{"formula": "tetragonal Bi2GaAlSb4", "sg": "I-42m", "xc": "DFT (r2SCAN)", "volume [Å³/atom]": 36.0}